- Au2 Dy2 Sn1 (space group P4₂/mnm): r2SCAN mean Bader charge (Dy) 1.66 e, mean Bader charge (Au) -1.43 e, mean Bader charge (Sn) -0.45 e
- CeCm₄O₁₀ (space group I4/mmm): HSE06 calculated gap of one spin 3.95 eV